formula  system  functional  remark  result
the aqueous cleavage of the Si-C bond of Si(OH)3-CH2F (a cluster model of a low-k film, as made or after a plasma) by F⁻  3 further explicit waters, etchant at 1 mol/L, associative path  ωB97M-V/SMD//B3LYP-D4  this method missed its lab check  Gibbs free energy barrier at 25 °C (largest rise from the reactants or any preceding minimum) 126.8 kJ/mol; base-10 logarithm of the per-bond Eyring rate in s⁻¹ at 25 °C and an etchant concentration of 1 mol L⁻¹ -9.4; Eyring log(k_2/M⁻¹ s⁻¹) per bond at 25 °C and infinite dilution -9.4
bare tetragonal SrTiO3(001), SrO-ended  ordered monolayer of the sulfonic acid C18H38O3S (R-SO3H → RSO3* + H*, R = octadecyl, H* on a surface anion), coverage 4.95 molecules nm⁻², 3 per surface cell  rev-vdW-DF2  not checked against measurements  ΔE_rxn per molecule (vs uncoated surface + gas, negative if favourable) -3.94 eV; area-normalized reaction energy with respect to the uncoated substrate and the vapor (negative values favorable) -19.5 eV/nm²
hydroxylated monoclinic HfO2(-111), with 2.3 terminal OH, 2.3 bridging OH and 2.3 H2O per nm²  recoil ejection of Hf from the surface, 20.85 eV primary knock-on atom Hf, 2.31 Å deeper than the outermost atom, 6 Hf–O bonds to the slab, directed along the normal toward vacuum, 1.31 nm² cell, 0 K, one simulation  r2SCAN molecular dynamics  may be off, as the trajectory didn't conserve energy well  change in potential energy ΔU at t = 122.8 fs 12.62 eV; change in potential energy ΔU at t = 155.8 fs 14.58 eV; change in potential energy ΔU at t = 194.89 fs 14.86 eV; change in potential energy ΔU at t = 249.37 fs 14.49 eV; change in potential energy ΔU at t = 298.88 fs 15.14 eV; change in potential energy ΔU at t = 346.42 fs 15.43 eV
gaseous [TaCl5]2  name: tantalum pentachloride dimer  binary-encounter-Bethe (BEB) theory on G0W0 levels//ωB97X-D3(BJ)  not checked against measurements  total electron ionization (EI) cross-section maximum 42.2 Å²; electron impact energy at maximum σ_ion 69 eV